When Co substituting for Ni in Ba₃CaNi [R-3m] (1 out of 7) is calculated with r2SCAN meta-GGA, the mean density of states in a window of roughly ±0.4 eV centred on EF is 0.855 states/eV per atom. We ran DFT-LDA on Ni₂Zr₂Ge₃ [Cmcm] (remark: doubtful: it includes the strain energy of another functional's geometry) and found that its ΔHf is -0.66 eV per atom. We ran SevenNet-l3i5 (machine-learned potential) on PtTe₅ [P2/m] and found that its compression modulus is 24 GPa. We ran r²SCAN+SOC on a (010) slab of AcCN₂F [P2₁/m] (12.3 Å slab) and found that its calculated minimum direct band gap is 4.120 eV.